| compound | space group | functional | mean density of states in a window of roughly ±0.4 eV centred on EF [states/eV per atom] |
|---|---|---|---|
| In2B4PSb5 | P3m1, no. 156 | DFT (PBEsol) | 0.338 |
| CaNi2Pd2In6 | Amm2, no. 38 | DFT (PBEsol) | 0.418 |